crystal  system  method  remark  absolute height of the 1st of 3 peaks in the oxygen K-edge absorption spectrum [Mb]  peak absorption cross section at the oxygen K edge (2nd peak out of 3) [Mb]  O K-edge XANES intensity at the top of peak 3 of 3 (as a cross section) [Mb]
amorphous InGaZnO4 of low density (4.75 g/cm³)  O atom (neighbours Ga at 1.81 Å (which has 4 O), In at 2.09 Å (5 O), Zn at 2.18 Å (5 O), In at 2.41 Å (5 O)), defect-free, quenched sample 8, 1 eV broadening, energy scale calibrated to ZnO's measured peak  LAK with a full core hole on r2SCAN geometries  not checked against measurements; a learned potential made the glass  0.95  0.72  0.64